Calculated properties

- CuW8N12 in P312: r²SCAN atomic volume 11 Å³/atom
- triclinic Sr8ScV3O16 in P-1: r²SCAN+U atomic volume 14 Å³/atom
- Bi3Ge5BPoO18 in P1: r²SCANh atomic volume 14 Å³/atom
- triclinic MnFeH4 in P1: r²SCAN atomic volume 7 Å³/atom